Calculated properties

cubic perovskite SrNbO3 [Pm-3m]; r²SCAN; density of states within about 0.2 eV of the Fermi level: 0.241 states/eV per atom; shear modulus (Hill average): 88.65 GPa; Young's modulus (Hill average): 230.1 GPa; elastic constant C11: 369.0 GPa; elastic constant C12: 100.3 GPa; elastic constant C44: 66.72 GPa
NbSeTe [No. 187]; DFT-LDA; density of states within about 0.2 eV of the Fermi level: 1.067 states/eV per atom
lanthanum antimonide (LaSb2) [No. 63], +1% biaxial strain parallel to (001), zero out-of-plane strain; GGA-PBEsol; density of states within about 0.2 eV of the Fermi level: 0.519 states/eV per atom; energy relative to the unstrained cell: 1.877 meV/atom; mean in-plane stress, positive in tension: 1.276 GPa
NiAs-type AlP [No. 194], (0001) biaxial strain, ε = +1%; GGA-PBE (remark: doubtful); density of states within about 0.2 eV of the Fermi level: 0.148 states/eV per atom; energy relative to the unstrained cell: 2.112 meV/atom
niobium tungsten oxide (NbWO4) [No. 187], (0001) biaxial strain, ε = +1.5%; PBE+rVV10L; density of states within about 0.2 eV of the Fermi level: 0.423 states/eV per atom
niobium palladium silicide (NbPdSi2) [No. 11], external pressure of 6 GPa; GGA-PBEsol; density of states within about 0.2 eV of the Fermi level: 0.391 states/eV per atom
manganese carbide (Mn3C) [No. 63], external pressure of 6 GPa; GGA-PBEsol (remark: doubtful); density of states within about 0.2 eV of the Fermi level: 1.091 states/eV per atom
Sr-Bi compound SrBi2 [No. 63]; BLYP (remark: doubtful); density of states within about 0.2 eV of the Fermi level: 0.424 states/eV per atom
ordered Sn0.5Ge0.5 [No. 69]; MS2; density of states within about 0.2 eV of the Fermi level: 0.361 states/eV per atom
potassium lutetium iridium oxide (KLuIrO4) [No. 107]; r²SCAN; density of states within about 0.2 eV of the Fermi level: 0.598 states/eV per atom
Ga4C [P-43m], at 8 GPa; LDA+SOC; density of states within about 0.2 eV of the Fermi level: 0.302 states/eV per atom
tantalum tin sulfide (TaSnS2) [No. 194], +2% biaxial strain parallel to (0001), zero out-of-plane strain; r²SCAN; density of states within about 0.2 eV of the Fermi level: 0.302 states/eV per atom; energy relative to the unstrained cell: 10.69 meV/atom; mean in-plane stress, positive in tension: 3.894 GPa
B2 NiSi [No. 221]; r²SCAN; density of states within about 0.2 eV of the Fermi level: 0.238 states/eV per atom; mean Fermi velocity: 7.050 10⁵ m/s
NbSSe [R3m]; rev-vdW-DF2; density of states within about 0.2 eV of the Fermi level: 0.893 states/eV per atom; mean Fermi velocity: 2.308 10⁵ m/s
Ca3SiGe5 [No. 146]; DFT-LDA; density of states within about 0.2 eV of the Fermi level: 0.129 states/eV per atom
barium strontium niobium oxide (BaSrNb2O6) [No. 123], external pressure of 10 GPa; DFT-LDA; density of states within about 0.2 eV of the Fermi level: 0.240 states/eV per atom
CoNiSi4 [P4/mmm], -4.5% biaxial strain in the (001) plane; GGA-PBE; density of states within about 0.2 eV of the Fermi level: 0.179 states/eV per atom; energy relative to the unstrained cell: 32.66 meV/atom; mean in-plane stress, positive in tension: -9.309 GPa
LaMnPS [No. 129], external pressure of 12 GPa; GGA-PBEsol; density of states within about 0.2 eV of the Fermi level: 0.483 states/eV per atom; spin polarisation near the Fermi level: -2.92 %; largest spin moment on one atom: 1.573 μB
B2 AuMg [Pm-3m]; GGA-PBE; density of states within about 0.2 eV of the Fermi level: 0.289 states/eV per atom
Ti-Mo compound TiMo5 [No. 123]; GGA-PBEsol (remark: doubtful: the k-mesh, or the interpolation on it, may be too coarse); density of states within about 0.2 eV of the Fermi level: 0.547 states/eV per atom
manganese iron arsenide (Mn3FeAs4) [No. 6], in the unit cell of Mn3FeP4; GGA-PBE; density of states within about 0.2 eV of the Fermi level: 0.614 states/eV per atom; spin polarisation near the Fermi level: -55.75 %; largest spin moment on one atom: 1.422 μB
Ti-Fe-Co compound TiFe3Co2 [No. 65], (010) biaxial strain, ε = -3%; RPBE (remark: doubtful); density of states within about 0.2 eV of the Fermi level: 0.675 states/eV per atom; spin polarisation near the Fermi level: -30.85 %; largest spin moment on one atom: 2.499 μB
Pt3PdGeSi3 [Pm]; GGA-PBE; density of states within about 0.2 eV of the Fermi level: 0.251 states/eV per atom
InAlPSb [R3m]; PW91; density of states within about 0.2 eV of the Fermi level: 0.074 states/eV per atom
Fe-Co-Ni compound Fe2CoNi [No. 156]; LAK; density of states within about 0.2 eV of the Fermi level: 0.677 states/eV per atom; mean Fermi velocity: 3.335 10⁵ m/s; spin polarisation near the Fermi level: -66.91 %; largest spin moment on one atom: 2.884 μB
Mn-Pt-Co compound MnPtCo6 [No. 123], under +3.38% shear between [001] and [100]; GGA-PBEsol (remark: not the ground state; doubtful); density of states within about 0.2 eV of the Fermi level: 1.535 states/eV per atom; spin polarisation near the Fermi level: -22.00 %; energy relative to the unstrained cell: 5.696 meV/atom
BaSrNbPbO6 [No. 47]; GGA-PBEsol; density of states within about 0.2 eV of the Fermi level: 0.060 states/eV per atom
iron arsenide (Fe2As) [No. 129], ferromagnetic (100) planes stacked antiferromagnetically; GGA-PBEsol; density of states within about 0.2 eV of the Fermi level: 1.421 states/eV per atom; largest spin moment on one atom: 1.951 μB; energy relative to the ferromagnetic start: 89.08 meV per Fe atom; vs experiment: Fe2As (Cu2Sb type, P4/nmm): ordered moment 2.05 μB (for Fe, M(II) site)
ordered Hf1.5Zr0.5N [No. 38], (001) biaxial strain, ε = -1%; GGA-PBE; density of states within about 0.2 eV of the Fermi level: 0.437 states/eV per atom; energy relative to the unstrained cell: 4.375 meV/atom; mean in-plane stress, positive in tension: -4.282 GPa
niobium selenide (NbSe2), ultrathin sheet; GGA-PBE; density of states within about 0.2 eV of the Fermi level: 0.875 states/eV per atom
YNi2B2C [No. 139]; GGA-PBEsol; density of states within about 0.2 eV of the Fermi level: 0.468 states/eV per atom
tetragonal NbRu; MS2; density of states within about 0.2 eV of the Fermi level: 1.170 states/eV per atom; mean Fermi velocity: 4.600 10⁵ m/s